GdHPo in P$\bar{6}$m2 / r²SCAN / hole mass (in the ab plane) 0.41 m_e / hole mass (along c) 2.0 m_e
C$_{14}$H$_{32}$CaN$_{10}$O$_{16}$ in P$\bar{1}$ / r2SCAN with spin–orbit coupling / r2SCAN gap with the coupling 1.96 eV
MgMn$_{2}$(PO$_{4}$)$_{2}$ in P1 / r2SCAN+U shifted to the HSE06 gap / onset of direct absorption at 1 per μm 6.04 eV / computed onset above band gap 1.09 eV / onset of direct absorption at 10 per μm 7.12 eV / direct absorption at 589 nm 0.00 per μm / efficiency of an ideal solar cell 0.5 μm thick by direct absorption 0.0 %
Yb$_{2}$Co(SO$_{4}$)$_{2}$(TeO$_{3}$)$_{2}$ in P$\bar{1}$ / r2SCAN+U / hole mass (at 9° from a) 4.0 m_e / hole mass (at 13° from c) 19 m_e
Ba$_{7}$Fe$_{6}$S$_{14}$ in C2/c / r2SCAN+rVV10 / elastic constant (C11) 59.5 GPa / elastic constant (C12) 31.0 GPa / elastic constant (C13) 31.0 GPa / elastic constant (C22) 74.5 GPa / elastic constant (C23) 31.5 GPa / elastic constant (C33) 81.8 GPa
Cu3SbSe4 in P-43m / r²SCAN / mean Bader charge (Cu) 0.44 e / mean Bader charge (Sb) 1.02 e / mean Bader charge (Se) -0.58 e
RbTlMnBr$_{4}$ in P2$_{1}$/m / r2SCAN+U+rVV10 / sizes of spin moments (with spin-orbit coupling, Mn) 4.38 μB
KAg2AsSe3S in Cm / r2SCAN+rVV10 / field gradient Vzz (K) 1.00 ×10²¹ V/m² / field gradient's asymmetry (K) 0.13 / quadrupole coupling size (K) 1.46 MHz / highest NQR line (K) 0.731 MHz / field gradient Vzz (Ag) 8.72 ×10²¹ V/m² / field gradient's asymmetry (Ag) 0.16